Computed values

## PbBeSiO<sub>4</sub> (No. 8)
DFT-r2SCAN results
formation energy: -2.5 eV atom⁻¹

## W<sub>3</sub>Mn<sub>8</sub>Al (No. 156)
DFT-r2SCAN results
formation energy: 0.1 eV atom⁻¹

## RhPdPt<sub>2</sub> (No. 123)
DFT-r2SCAN results
formation energy: 0.0 eV atom⁻¹

## CrP2O7 (P21)
r2SCAN+U results
formation energy: -2.3 eV atom⁻¹

## Bi<sub>4</sub>O<sub>5</sub>Br<sub>2</sub> (No. 4)
DFT-r2SCAN results
formation energy: -1.3 eV atom⁻¹

## SrCaMnTe<sub>3</sub> (No. 63)
r2SCAN+rVV10 results
formation energy: -1.5 eV atom⁻¹

## Ca<sub>2</sub>MgAu<sub>3</sub>Zn<sub>4</sub> (No. 115)
DFT-r2SCAN results
formation energy: -0.5 eV atom⁻¹

## Na<sub>3</sub>PaCl<sub>7</sub> (No. 8)
r2SCAN+rVV10 results
formation energy: -2.2 eV atom⁻¹

## Sc<sub>11</sub>Mg<sub>9</sub>Pt<sub>4</sub> (No. 65)
DFT-r2SCAN results
formation energy: -0.5 eV atom⁻¹

## Sr<sub>3</sub>Al<sub>2</sub>Bi<sub>4</sub> (No. 15)
r2SCAN+rVV10 results
formation energy: -0.7 eV atom⁻¹

## MnCoAl<sub>12</sub> (No. 38)
DFT-r2SCAN results
formation energy: -0.1 eV atom⁻¹

## LiThAsO (No. 129)
DFT-r2SCAN results
formation energy: -2.4 eV atom⁻¹